Calculated properties

HSEsol predicts that a (001) surface slab of Sn7Au2Ni4 (about 8 Å thick (on the ordered crystal's own axes), with Pb for the outermost Sn) has a density of states within about 0.2 eV of the Fermi energy of 0.484 states/eV per atom.
TM gives a (100) surface slab of Rh2V (about 10 Å thick, with Pt for the outermost Rh) a density of states within about 0.2 eV of the Fermi energy of 1.032 states/eV per atom.
PBEsol predicts that monoclinic rubidium superoxide (C2/c, #15) has a density of states within about 0.2 eV of the Fermi energy of 1.623 states/eV per atom.
PBEsol gives the (110) tetragonal CuTi3 surface (P4/mmm, #123) (6.1 Å film) a density of states within about 0.2 eV of the Fermi energy of 1.730 states/eV per atom.
r²SCAN predicts that the (10-10) hexagonal Sn2Al3CoLa3 surface (P-62m, #189) (12.8 Å film) has a density of states within about 0.2 eV of the Fermi energy of 0.600 states/eV per atom.
HISS predicts that rhombohedral NiFe3 (R-3m, #166) has a density of states within about 0.2 eV of the Fermi energy of 0.245 states/eV per atom, a DOS spin polarization near EF of -14.65 % and a highest spin magnetic moment among all atomic sites of 3.067 μB.
r²SCAN predicts that the (100) tetragonal ZnNiCoTi surface (I-4m2, #119) (7.7 Å film) has a density of states within about 0.2 eV of the Fermi energy of 0.749 states/eV per atom.
PBEsol gives the (100) tetragonal Ni2SrSi2N surface (I4/mmm, #139) (5.7 Å film) a density of states within about 0.2 eV of the Fermi energy of 0.425 states/eV per atom.
r²SCAN gives the (101) gamma-zirconium monohydride surface (10.8 Å film) a density of states within about 0.2 eV of the Fermi energy of 0.662 states/eV per atom.
r²SCAN gives the (001) tetragonal In2Ti4C surface (I4_1/amd, #141) (12.7 Å film) a density of states within about 0.2 eV of the Fermi energy of 0.954 states/eV per atom.
HSE06 gives the (100) surface of Fe2MnGeN (I4/mcm) (7.7 Å film) (remark: not the ground state) a density of states within about 0.2 eV of the Fermi energy of 0.260 states/eV per atom, a DOS spin polarization near EF of -2.03 % and a highest spin magnetic moment among all atomic sites of 3.215 μB.
r2SCAN+rVV10 predicts that the (010) surface of Ti3Ir2NiIn2Al (Amm2) (6.3 Å film) has a density of states within about 0.2 eV of the Fermi energy of 1.015 states/eV per atom.
r²SCAN predicts that the (11-20) rhombohedral Zn6NiIrBa2 surface (R-3m, #166) (6.6 Å film) has a density of states within about 0.2 eV of the Fermi energy of 0.498 states/eV per atom.
optPBE-vdW predicts that the (100) monoclinic NiPd2VGe2 surface (P2_1/m, #11) (18.6 Å film) has a density of states within about 0.2 eV of the Fermi energy of 0.671 states/eV per atom.
PBEsol predicts that the (100) monoclinic Ni4PdFe surface (C2/m, #12) (15.1 Å film) has a density of states within about 0.2 eV of the Fermi energy of 1.046 states/eV per atom, a DOS spin polarization near EF of -68.55 % and a highest spin magnetic moment among all atomic sites of 2.856 μB.
PBEsol gives the (110) cubic AlFeMnNb surface (F-43m, #216) (6.2 Å film) a density of states within about 0.2 eV of the Fermi energy of 0.913 states/eV per atom, a DOS spin polarization near EF of -32.77 % and a highest spin magnetic moment among all atomic sites of 2.680 μB.